Cs3InI4(110) slab [Im-3m], against: Si / band alignment in G0W0 (on r2SCAN's bands) (remark: about 0.9 eV less on a face of like energy; the crystal distorts in a learned potential) / G₀W₀ quasiparticle conduction-band discontinuity at the lowest-energy face with respect to Si: 2.80 eV